| Formula | Case | Theory | Remark | C_Q(¹⁷O) [MHz] |
|---|---|---|---|---|
| amorphous InGaZnO4 of low density (5.24 g/cm³) | O atom (bonded to 2 In and 1 Zn at 1.94 to 2.23 Å), defect-free, quenched sample 4 | LAK on r2SCAN geometries | such values missed their lab check; a learned potential made the glass | 4.09 |